First-principles data

N on O's site in amorphous In-Ga-Zn oxide (In:Ga:Zn = 5:1:3) (charge +1, as N bonded to an O, with O bonded to In at 2.17 Å, In at 2.21 Å, and N bonded to Zn at 1.91 Å, Zn at 1.91 Å, Zn at 1.93 Å) was studied in DFT (r2SCAN) (remark: a learned potential made the glass), where its interatomic distance of the O–N bond equals 1.454 angstrom, its highest harmonic vibrational frequency of the defect atoms (host fixed) equals 920 cm^-1, its QTAIM charge of that O atom equals -0.86 e and its QTAIM charge of that N atom equals -0.83 e.